{"formula": "GeH4 adsorbed on fluorinated rutile SnO2(110), with 4.7 terminal F and 4.7 bridging F per nm²", "case": "coverage 0.78 per nm², intact", "xc": "r2SCAN+rVV10", "remark": "at best metastable, as a reacted form is lower in r2SCAN+rVV10", "shortest non-bonded adsorbate Ge to surface F distance [Å]": 3.11, "largest change in Ge-H bond length on adsorption [Å]": 0.008}